Computed values

[MoO₃(C₂H₄O₂)]²⁻ anion in water, distorted trigonal bipyramidal, singlet, ligand bound by 2 alcohol O; ligand, in any protonation state: ethylene glycol / ωB97M-V/SMD//B3LYP-D4 with no outer waters / lowest Wiberg bond order from Mo to the ligand's alcohol O: 0.47 / highest Wiberg bond order from Mo to the ligand's alcohol O: 0.54 / lowest Wiberg bond order from Mo to oxo: 1.38 / highest Wiberg bond order from Mo to oxo: 1.43